compound  case  method  remark  result
gas-phase reaction SiH2I2 → SiI2 + H2  -  PBE0-D3(BJ)  the same calculation in ωB97M-V missed its lab check  activation enthalpy at 298 K (one step) 250.0 kJ/mol; activation entropy at 298 K and 1 bar (one step) 7 J/(mol K)
bimolecular oxidative-addition reaction between RhCl(PF3)2(g) and Si2H6(g) producing Rh(SiH3)2Cl(PF3)2(g)  -  ωB97M-V//ωB97X-D3(BJ)  this method missed its lab check on activation energies  activation enthalpy at 298 K (from separated reactants, singlet path) -86.2 kJ/mol
gas-phase addition MoO2(acac)2 + H2O → MoO(acac)2(OH)2  acac: acetylacetonate  r2SCAN-D4//ωB97X-D3(BJ)  not checked against measurements  activation enthalpy at 298 K (from separated reactants, singlet path) 85.1 kJ/mol
gas-phase reaction GeMe3(NEtMe) → GeHMe3 + MeN=CHMe  -  ωB97M(2)//PBE0-D3(BJ)  not checked against measurements  activation enthalpy at 298 K (one step) 316.7 kJ/mol
gas-phase protolysis Ru(C2H5)Cp(CO)2 + HCOOH → Ru(C2H5)(HCOO)(CO)2 + CpH  -  PW6B95-D3(BJ)//ωB97X-D3(BJ) (ωB97X-V for some structures)  the same calculation in ωB97M-V missed its lab check on activation energies  activation enthalpy at 298 K (from separated reactants, singlet path) 131.6 kJ/mol
the gas-phase abstraction ZnCl2 + CH3 → ZnCl + CH3Cl  -  r2SCAN-D4//ωB97X-D3(BJ)  the same calculation in ωB97M-V missed its lab check on activation energies; the saddle lies below the separated products  activation enthalpy at 298 K (from separated reactants, doublet path) 83.5 kJ/mol
gas-phase reaction Bi(OEt)3 + NH3 → Bi(NH2)(OEt)2 + EtOH  -  r2SCAN-D4//PBE0-D3(BJ)  not checked against measurements; the saddle lies below the separated products; the barrier from the reactants' complex may be much higher  activation enthalpy at 298 K (one step, from separated reactants) 20.0 kJ/mol
gas-phase reaction Co(iPr-amd)2 → Co(iPr-amd)(CH3) + CH3CH(CH3)NCNCH(CH3)CH3  iPr-amd: N,N'-diisopropylacetamidinate  r2SCAN+rVV10//PBE0-D3(BJ)  the same calculation in ωB97M-V missed its lab check on main-group barriers; the saddle lies below the separated products; a bond opens before this saddle, over an unknown barrier  activation enthalpy at 298 K (one step) 211.6 kJ/mol
gas-phase reaction PH2(NH2) → PH + NH3  -  PBE0-D3(BJ)  not checked against measurements; the products need a change of spin  activation enthalpy at 298 K (one step) 232.8 kJ/mol; activation entropy at 298 K and 1 bar (one step) 1 J/(mol K)
the gas-phase reaction MoF6 + Si(NH2)(OSiH3)3 → Mo(NH2)F5 + SiF(OSiH3)3  second reactant: a molecular model of an amino group on oxide; surface modeled: silicon oxynitride  PBE0-D3(BJ)//ωB97X-D3(BJ)  not checked against measurements  activation enthalpy at 298 K (from separated reactants, singlet path) 14.9 kJ/mol
the gas-phase reaction TiCp(NMe2)3 → TiCpH(NMe2)2 + MeN=CH2  -  ωB97M(2)//PBE0-D3(BJ)  not checked against measurements  activation enthalpy at 298 K (one step) 210.4 kJ/mol
the gas-phase reaction HfCl4 + Si(OH)(CH3)(OSiH3)2 → Hf(OSi(CH3)(OSiH3)2)Cl3 + HCl  second reactant: a molecular model of a silanol beside a methyl; surface modeled: a low-k organosilicate  PW6B95-D3(BJ)//ωB97X-D3(BJ)  not checked against measurements; the saddle lies below the separated products; another of the model's groups binds in the highest saddle, which may lie too low  activation enthalpy at 298 K (from separated reactants, singlet path) -33.2 kJ/mol
gas-phase reaction Ir(Me-amd)(chd) + NH3 → Ir(NH2)(chd) + HMe-amd  Me-amd: N,N'-dimethylacetamidinato, chd: 1,3-cyclohexadiene  r2SCAN-D4//PBE0-D3(BJ)  not checked against measurements; the saddle lies below the separated products; the reactants first form a complex; the barrier from the reactants' complex may be much higher  activation enthalpy at 298 K (one step, from separated reactants) -23.0 kJ/mol
homogeneous gas reaction in which RuF5 and SiH2Cl2 swap ligands to yield RuHF4 and SiHCl2F  -  PW6B95-D3(BJ)//ωB97X-D3(BJ)  not checked against measurements  activation enthalpy at 298 K (from separated reactants, quartet path) -53.6 kJ/mol
gas-phase reaction Al(acac)Cl2 → Al(CH3)Cl2 + CH3C(O)CHCO  acac: acetylacetonate  PBE0-D3(BJ)  the same calculation in ωB97M-V missed its lab check on main-group barriers; the saddle lies below the separated products; a bond opens before this saddle, over an unknown barrier  activation enthalpy at 298 K (one step) 279.9 kJ/mol; activation entropy at 298 K and 1 bar (one step) 8 J/(mol K)
gas-phase reaction Al(iPr)3 → AlH(iPr)2 + propene  -  CCSD(T)//PBE0-D3(BJ)  the same calculation in ωB97M-V missed its lab check  activation enthalpy at 298 K (one step) 118.2 kJ/mol